DFT results

At the ωB97M-V/SMD//B3LYP-D4 level, Si–N bond cleavage in Si(CH$_{3}$)(NH$_{2}$)$_{2}$-NHSiH$_{3}$ (SiCN cluster model) by HO$_{2}$⁻ in aqueous solution with the anion's O–O bond left intact (associative pathway, 3 additional explicit waters, etchant concentration 1 mol/L) (remark: this method missed its lab check; in ωB97M-V/SMD it lies below a neighboring minimum, so is no barrier from that side) shows a Gibbs energy ΔG of the Si–N bond-breaking transition state TS3 at 25 °C referenced to infinitely separated reactants of 60.8 kJ mol⁻¹.
At the LC-ωPBE-D3(BJ)/SMD//B3LYP-D4 level, the cleavage of the Si–O bond by H$_{3}$PO$_{4}$ in water for the Si(OH)$_{2}$F-OSiH$_{3}$ cluster model of SiO$_{2}$ (associative pathway, 2 additional explicit waters, etchant concentration 1 mol/L) (remark: this method missed its lab check; in ωB97M-V/SMD it lies below a neighboring minimum, so is no barrier from that side) shows a Gibbs energy ΔG of the Si–O bond-breaking transition state TS3 at 25 °C referenced to infinitely separated reactants of 48.9 kJ mol⁻¹.
At the PBE0-D3(BJ)/SMD//B3LYP-D4 level, the aqueous cleavage of the Si-O bond of SiF-O at a corner of the cube Si8O12, whose other corners bear H (a cluster model of SiO2) by HF2⁻ (associative pathway, 3 additional explicit waters, etchant concentration 1 mol/L) (remark: this method missed its lab check; in ωB97M-V/SMD it lies below a neighboring minimum, so is no barrier from that side) shows a Gibbs free energy of TS3 (H transfer) relative to the separated reactants at 25 °C of 40.8 kJ mol⁻¹.
According to ωB97M-V/SMD//B3LYP-D4, the aqueous reaction Si(NHSiH$_{3}$)$_{2}$(NH$_{2}$)-NH$_{2}$ + H$_{2}$PO$_{4}$⁻ (Si–N scission, SiN_x cluster model) (associative pathway, 3 additional explicit waters, etchant concentration 1 mol/L) (remark: this method missed its lab check) has a Gibbs energy ΔG of the Si–N bond-breaking transition state TS3 at 25 °C referenced to infinitely separated reactants of -6.2 kJ mol⁻¹ and a ΔG$_{PC}$ relative to isolated reactants (T = 25 °C) of -50.1 kJ mol⁻¹.
According to r²SCAN-D4/SMD//B3LYP-D4, the breaking of the Ge-O bond in a cluster model of GeO, Ge(OH)-OGeOH, by HF with H$_{3}$O⁺ participation in the aqueous phase (3 extra explicit H2O, [preassociated etchant] = 1 M, associative mechanism) (remark: this method missed its lab check; in ωB97M-V/SMD it lies below a neighboring minimum, so is no barrier from that side) has a Gibbs free energy of TS3 (H transfer) relative to the separated reactants at 25 °C of -44.6 kJ mol⁻¹.
According to ωB97M-V/SMD//B3LYP-D4, the aqueous reaction Si(NH$_{2}$)$_{2}$F-NHSiH$_{3}$ + OH⁻ (Si–N scission, SiN_x cluster model) (associative pathway, 6 additional explicit waters, etchant concentration 1 mol/L) (remark: this method missed its lab check; in ωB97M-V/SMD it lies below a neighboring minimum, so is no barrier from that side) has a TS3 free energy vs. free reactants (H transfer with Si-N bond rupture, 25 °C) of 9.7 kJ mol⁻¹.